DFT results

formula  symmetry  theory  result
Ra2SrReO6  R-3  r2SCAN meta-GGA  mean Bader charge on radium atoms 1.63 e; mean Bader charge on strontium atoms 1.57 e; mean Bader charge on rhenium atoms 2.85 e; mean Bader charge on oxygen atoms -1.28 e
Sr3GaHO4  I4/mcm  r2SCAN shifted to the HSE06 gap  ordinary refractive index at 589 nm 1.88; refractive index at 589 nm for light polarized along c 1.90